Computed values

| crystal | symmetry | system | method | remark | result |
|---|---|---|---|---|---|
| Sn3SSeTe | P3m1 | neutral Sn vacancy (next to 3 S and 3 Se), 24-atom cell, from the pure elements | DFT (LDA) | doubtful: it includes the strain energy of another functional's geometry | formation energy 1.07 eV |
| cubic ordered Ba<sub>0.5</sub>Sr<sub>0.5</sub>Zr<sub>0.5</sub>Ti<sub>0.5</sub>O<sub>3</sub> | F-43m, No. 216 | - | PBE+U | - | Debye temperature from elastic constants 570.5 K |